Within r²SCAN, Ga2Ni8Sb (C2/m) is found to have a formation energy of -0.18 eV/atom.
Mo substituting for Al (6-fold site) in delta-Al3Ni2 (P-3m1) (1 in 18) was studied in r²SCAN, where its lattice constant a equals 4.031 Å, its lattice constant c equals 4.851 Å, its mean distance from the doped site to its 6 nearest neighbours equals 2.430 Å and its change in volume per atom equals 1.034 %.